DFT results

Li₆NBr₃ in Fm3̄m, cubic; DFT (LDA); E − E(I4/m): 32.99 meV atom⁻¹